Crystal; Functional; Remark; Energy of formation from CH₄(g), H₂O(g) and H₂(g) [eV]
HCO on the Si-terminated (111) surface of NiSi₂; rev-vdW-DF2; this method missed its lab check; 1.69